First-principles data

| crystal | system | theory | remark | reaction energy before product desorption, relative to the separated reactants [eV] | overall reaction energy, separated reactants to separated products [eV] |
|---|---|---|---|---|---|
| bare amorphous HfO2 | reaction [C4H9S]* + Ru(tmm)(CO)3 → [C4H9S]Ru(tmm)(CO)2* + CO (Ru(tmm)(CO)3 = tricarbonyl(trimethylenemethane)ruthenium) at a full inhibitor layer of butanethiol (bound by BuSH → C4H9S* + H*; 0.8 per nm²), 1.19 nm² cell | rev-vdW-DF2//r2SCAN+rVV10 | not checked against measurements; one patch of a glass that a learned potential made | -0.18 | 0.04 |